DFT results

With PBEsol, we obtain for Ag2PbBr4 (space group C2/m) (+1.5% (010) biaxial strain) a lowest zone-centre optic mode frequency (negative when imaginary) of 15.11 cm^-1. With HSE06+D3, we obtain for Mg2Al2S3Te2 (space group P-3m1) a lowest zone-centre optic mode frequency (negative when imaginary) of 29.98 cm^-1. Calculations on PbSiTeO6 (space group P312) (on the lattice of PbGeTeO6) with PBEsol yield a lowest zone-centre optic mode frequency (negative when imaginary) of 70.38 cm^-1, an ε∞ (isotropic average) of 4.474, a mean long-wavelength refractive index of 2.115 and a double refraction (ne − no) of -0.053. Calculations on Sn5Ge4Pb3 (space group Cm) with PBEsol yield a lowest zone-centre optic mode frequency (negative when imaginary) of 12.27 cm^-1. Calculations on ZrTiAs (space group I4/mmm) with MACE-MPA-0 (machine-learned potential) yield a lowest zone-centre optic mode frequency (negative when imaginary) of 108.1 cm^-1. Calculations on Pb3Sn2SeTe4 (space group I4mm) with LDA yield a lowest zone-centre optic mode frequency (negative when imaginary) of -34.49 cm^-1. Calculations on BaMn2Sb2 (space group I4/mmm) with r²SCAN (remark: not the ground state; doubtful: it relaxed to a cell whose proportions differ from the given one's by over 8%) yield a lowest zone-centre optic mode frequency (negative when imaginary) of 68.20 cm^-1. Calculations on Ir3Au (space group R-3m) with LDA yield a lowest zone-centre optic mode frequency (negative when imaginary) of 58.83 cm^-1. With r²SCAN, we obtain for Ga5Al3Sb4As4 (space group Amm2) a lowest zone-centre optic mode frequency (negative when imaginary) of 52.56 cm^-1. With PET-OMAD-S (machine-learned potential), we obtain for Cu2ZnSiSe2Te2 (space group Fmm2) a lowest zone-centre optic mode frequency (negative when imaginary) of 54.55 cm^-1, a lattice thermal conductivity at 300 K, averaged over x, y and z of 5.114 W/(m K) and a Tr(κL)/3 at 300 K with zero isotopic mass variance of 5.209 W/(m K). With PBEsol, we obtain for Ba2Cu (space group I4/mmm) a lowest zone-centre optic mode frequency (negative when imaginary) of 53.77 cm^-1. With LDA, we obtain for Sr3PCl3 (space group Pm-3m) a lowest zone-centre optic mode frequency (negative when imaginary) of 56.34 cm^-1. With PET-OMAD-S (machine-learned potential), we obtain for SrPdAg4 (space group P-6m2) a lowest zone-centre optic mode frequency (negative when imaginary) of 54.69 cm^-1. Calculations on CaRu2GeAs (space group I4mm) (-0.5% (100) biaxial strain) with PBEsol yield a lowest zone-centre optic mode frequency (negative when imaginary) of 140.9 cm^-1. Calculations on CuHf2Sb3 (space group P-4m2) with PET-OMat-S (machine-learned potential) yield a lowest zone-centre optic mode frequency (negative when imaginary) of 63.10 cm^-1. With PET-OMat-S (machine-learned potential), we obtain for Sc4Zr2Cr2ON (space group I4/mmm) a lowest zone-centre optic mode frequency (negative when imaginary) of -52.03 cm^-1. With optB88-vdW, we obtain for Cu2Ga3 (space group P-3m1) (+2.25% [0001] uniaxial strain) a lowest zone-centre optic mode frequency (negative when imaginary) of 73.52 cm^-1. With r²SCAN, we obtain for W2TiSi2C5 (space group R3m) a lowest zone-centre optic mode frequency (negative when imaginary) of 51.37 cm^-1. With HSE06+D3(BJ), we obtain for ZrOHI (space group R-3m) a lowest zone-centre optic mode frequency (negative when imaginary) of 62.18 cm^-1. With rVV10, we obtain for carbon monoxide (space group P213) (remark: doubtful) a lowest zone-centre optic mode frequency (negative when imaginary) of 28.48 cm^-1. With r²SCAN, we obtain for CaYNi2 (space group P4/mmm) (lattice fixed to that of CaYPt2) a lowest zone-centre optic mode frequency (negative when imaginary) of 76.20 cm^-1. With vdW-DF2, we obtain for CsBaCO3F (space group P-6m2) a lowest zone-centre optic mode frequency (negative when imaginary) of 70.12 cm^-1. With LDA, we obtain for perfluoroethylene (space group P21/c) a lowest zone-centre optic mode frequency (negative when imaginary) of 66.56 cm^-1. Calculations on CsRbLi3I5 (space group Cm) with r²SCAN yield a lowest zone-centre optic mode frequency (negative when imaginary) of 27.33 cm^-1. Calculations on MoCo (space group P4/mmm) (+1% (001) biaxial strain) with PET-OMat-S (machine-learned potential) yield a lowest zone-centre optic mode frequency (negative when imaginary) of 173.5 cm^-1. Calculations on wurtzite boron monophosphide (+0.8% [11-20] uniaxial strain) with PBEsol yield a lowest zone-centre optic mode frequency (negative when imaginary) of 208.9 cm^-1. Calculations on OsSi4P4 (space group P1) (+3% [010] uniaxial strain) with PBEsol yield a lowest zone-centre optic mode frequency (negative when imaginary) of 173.3 cm^-1, an ε∞ (isotropic average) of 15.28 and a mean long-wavelength refractive index of 3.909. Calculations on MnPt8 (space group I4/mmm) ([100], [001] shear strain component = +2.25%) with PBEsol yield a lowest zone-centre optic mode frequency (negative when imaginary) of 98.03 cm^-1. With r²SCAN, we obtain for SrMoF6 (space group I4/m) (+1% uniaxial strain along [110]) (remark: doubtful: the run may have ended in a false, metastable or unconverged electronic or spin state) a lowest zone-centre optic mode frequency (negative when imaginary) of -1739 cm^-1. With PET-OMAD-S (machine-learned potential), we obtain for KYS2 (space group R-3m) (-1% (11-20) biaxial strain) a lowest zone-centre optic mode frequency (negative when imaginary) of 106.6 cm^-1. With Stillinger-Weber (force field), we obtain for Hg3ZnTe4 (space group Amm2) (at 4 GPa) a lowest zone-centre optic mode frequency (negative when imaginary) of 38.11 cm^-1. Calculations on ScAuPtZn (space group F-43m) with LDA yield a lowest zone-centre optic mode frequency (negative when imaginary) of 87.56 cm^-1.